First-principles data

* TaAgCo$_{4}$ (F$\bar{4}$3m), at the lattice parameters of TaRhCo$_{4}$: GGA-PBEsol lowest Γ-point phonon frequency excluding acoustic modes (imaginary reported as negative) 139.3 cm-1
* Cs3ReO4 (I-42m): MACE-MPA-0 (machine-learned potential) atomic volume 24.7 Å^3/atom
* SnSi$_{9}$ (Imm2): PET-OMAD-S (machine-learned potential) bulk modulus 81 GPa
* K2SrSnS4 (I-42m), -1.5% biaxial strain in the (001) plane: GGA-PBEsol (remark: without LO-TO splitting) ω$_{max}$(Γ) 324 cm-1
* TiNbAl (P6$_{3}$/mmc): GGA-PBEsol lowest Γ-point phonon frequency excluding acoustic modes (imaginary reported as negative) 116.6 cm-1, ab-plane electron-phonon resistivity at room temperature 32.56 μΩ-cm, phonon resistivity ρ$_{ph}$ parallel to c at room temperature 20.13 μΩ-cm, electron-phonon mass enhancement parameter λ 0.249, electron mean free path at room temperature 7.835 nm
* sodium cyanamide (C2/m): RPA@r2SCAN ΔH$_{f}$ -0.53 eV/atom
* MgZn$_{4}$S$_{4}$Se (R3m), (0001) biaxial strain, ε = +2%: HSE06 hybrid DFT calculated E$_{gap}$ 2.76 eV
* ZnGa2SnN4 (I-4): HISS calculated E$_{g}$ (direct) 2.726 eV
* Ir$_{4}$Fe (R$\bar{3}$m): GGA-PBEsol bulk modulus 332 GPa
* PdCu (C2/m), at the lattice parameters of PdAu: r2SCAN meta-GGA lowest Γ-point phonon frequency excluding acoustic modes (imaginary reported as negative) 64.87 cm-1
* InAl$_{2}$P$_{3}$ (I$\bar{4}$m2): TPSS atomic volume 22.4 Å^3/atom
* lutetium monosilicide (Cmcm), at the lattice parameters of ScSi: GGA-PBEsol DOS near E$_{F}$ (about ±0.2 eV) 0.442 states/eV per atom, Fermi-surface average of v$_{F}$ 5.054 10⁵ m/s, orientationally averaged unscreened plasma frequency 4.348 eV, orientation-averaged ρλ product 14.51 10⁻¹⁶ Ω m²
* Sr4ZnAu (P4/mmm): PET-OMat-S (machine-learned potential) bulk modulus 18 GPa
* Nb$_{2}$Al (P6$_{3}$/mmc): r2SCAN meta-GGA c-axis resistivity scaling figure of merit (ρ$_{0λ}$) 12.81 10⁻¹⁶ Ω m²
* antiperovskite Mg$_{3}$NSb: HSE06 hybrid DFT atomic volume 16.3 Å^3/atom
* wurtzite-stannite Cu$_{2}$CdSiSe$_{4}$: HSE06 hybrid DFT maximum first-shell bond length around copper 2.471 angstrom